Within rev-vdW-DF2, the neutral Va_Te defect in trigonal WSeTe [No. 164] (24-atom cell, μ_i = μ_i(pure element)) is found to have a formation energy of 2.4 eV.